First-principles data

We ran optB86b-vdW+SOC on CoFe (#12) and found that its density of states N(E) averaged over approximately E<sub>F</sub> ± 0.2 eV is 1.807 states/eV per atom, its largest local magnetic moment (spin contribution) is 0.424 Bohr magnetons and its maximum on-site orbital magnetic moment (absolute value) is 0.011 Bohr magnetons. In the lab, Fe0.5Co0.5 (alloy) shows an ordered moment of 2.9 μB (for Fe, neutron diffraction).